Task: estimate the DFT (r2SCAN) result for Ti$_3$SiO [Cmcm].
Answer: elastic stiffness constant C$_{11}$ 229 GPa, elastic stiffness constant C$_{12}$ 154 GPa, elastic stiffness constant C$_{13}$ 130 GPa, elastic stiffness constant C$_{22}$ 252 GPa, elastic stiffness constant C$_{23}$ 113 GPa and elastic stiffness constant C$_{33}$ 384 GPa

Task: estimate the DFT (r2SCAN) result for ZnSbF6 [R-3].
Answer: volume 14 Å3/atom

Q: What does DFT (r2SCAN) give for RbCa2Nb3O10 [P4/mmm]?
A: The electron density-of-states effective mass is 0.91 m_e, the conduction band effective density of states N$_c$ at room temperature is 2.2e+19 per cm³, the spacing of the two lowest CBs is 0.09 eV, the effective mass (holes) is 3.5 m_e, the density of states effective mass of holes is 9.3 m_e and the effective DOS N$_v$ (T = 300 K) is 7.1e+20 per cm³.

Task: estimate the DFT (r2SCAN) result for Zn$_2$MgSrF$_8$ [Cmmm].
Answer: m*$_h$,a 2.5 m_e, effective mass of holes in the c direction 10 m_e and b-axis hole mass m$_h$,b 35 m_e